First-principles data

AlEt3 adsorbed on fluorinated monoclinic ZrO2(-111), with 18.0 F per nm², adsorbed as the whole molecule, 0.75 per square nanometre; RPBE-D3//r2SCAN+rVV10 (remark: not checked against measurements; partly dissociated, with a bond stretched by over 18%; counts from the monomer, though the vapour can be largely dimers; the surface is metastable, as it has a lower form; a bond of the surface opens); electronic adsorption energy ΔE_ads, exothermic negative -0.69 eV
HF on a Ge(100)-(2×1) slab whose dimers each hold one OH and one H, with all OH on the same side of the row, adsorbed as the whole molecule, 0.78 per square nanometre; RPA@PBEsol//r2SCAN+rVV10 (remark: not checked against measurements); electronic adsorption energy ΔE_ads, exothermic negative -0.63 eV